Simulation summary

Within r²SCAN, CaLa5Au6 (Immm, #71) is found to have a minimum lanthanum–gold bond distance d_min of 3.20 Å and a minimum calcium–gold bond distance d_min of 3.28 Å.
Within r2SCAN+U+rVV10, CrF5 (C2/c, #15) is found to have a minimum chromium–fluorine bond distance d_min of 1.72 Å.
Within r2SCAN+rVV10, Fr3AuSe2 (R-3c, #167) is found to have a minimum gold–selenium bond distance d_min of 2.43 Å and a minimum francium–selenium bond distance d_min of 3.65 Å.
ScAmO3 (Pnma) was studied in r²SCAN, where its minimum scandium–oxygen bond distance d_min equals 2.08 Å and its minimum americium–oxygen bond distance d_min equals 2.31 Å.
LiZnRhF6 (P4_2nm, #102) was studied in r²SCAN, where its minimum rhodium–fluorine bond distance d_min equals 1.98 Å, its minimum lithium–fluorine bond distance d_min equals 2.01 Å and its minimum zinc–fluorine bond distance d_min equals 2.01 Å.
Within r²SCAN, ZrVCo (Amm2, #38) is found to have a minimum vanadium–cobalt bond distance d_min of 2.42 Å, a d_NN(V–V) of 2.43 Å and a minimum zirconium–cobalt bond distance d_min of 2.84 Å.
CrNiB (C2/m, #12) was studied in r²SCAN, where its d_NN(B–B) equals 1.77 Å, its minimum nickel–boron bond distance d_min equals 2.00 Å and its minimum chromium–boron bond distance d_min equals 2.23 Å.
Sc2WAl3 (P63/mmc) was studied in r²SCAN, where its d_NN(Al–Al) equals 2.64 Å, its minimum tungsten–aluminum bond distance d_min equals 2.68 Å and its minimum scandium–aluminum bond distance d_min equals 3.02 Å.
KAt (Fm-3m, #225) was studied in r2SCAN+rVV10, where its minimum potassium–astatine bond distance d_min equals 3.59 Å.
Within r2SCAN+rVV10, C16H15FN2Pd (C2/c) is found to have a minimum hydrogen–carbon bond distance d_min of 1.08 Å, a minimum nitrogen–carbon bond distance d_min of 1.34 Å, a d_NN(C–C) of 1.38 Å, a minimum palladium–carbon bond distance d_min of 1.96 Å and a minimum hydrogen–fluorine bond distance d_min of 1.99 Å.
Within r2SCAN+rVV10, ordered CsSn0.25Ge0.75Cl3 (Im-3m, #229) is found to have a minimum germanium–chlorine bond distance d_min of 2.58 Å, a minimum tin–chlorine bond distance d_min of 2.73 Å and a minimum cesium–chlorine bond distance d_min of 3.75 Å.
Within r2SCAN+rVV10, TiTaS4 (C2/m, #12) is found to have a minimum titanium–sulfur bond distance d_min of 2.43 Å and a minimum tantalum–sulfur bond distance d_min of 2.44 Å.
NaBaBiHfO6 (F-43m) was studied in r²SCAN, where its minimum hafnium–oxygen bond distance d_min equals 2.06 Å, its minimum bismuth–oxygen bond distance d_min equals 2.08 Å, its minimum barium–oxygen bond distance d_min equals 2.93 Å and its minimum sodium–oxygen bond distance d_min equals 2.93 Å.
Within r²SCAN, YCu3O2(SeO3)2Cl (Pmmn) is found to have a minimum selenium–oxygen bond distance d_min of 1.71 Å, a minimum copper–oxygen bond distance d_min of 1.89 Å, a minimum yttrium–oxygen bond distance d_min of 2.29 Å and a minimum copper–chlorine bond distance d_min of 3.01 Å.
Within r²SCAN, ZnInGa5 (P4/mmm, #123) is found to have a d_NN(Ga–Ga) of 2.84 Å, a minimum zinc–gallium bond distance d_min of 2.84 Å and a minimum indium–gallium bond distance d_min of 2.96 Å.
Li2UMoO6 (P1, #1) was studied in r2SCAN+U, where its minimum lithium–oxygen bond distance d_min equals 1.97 Å, its minimum molybdenum–oxygen bond distance d_min equals 1.99 Å and its minimum uranium–oxygen bond distance d_min equals 2.03 Å.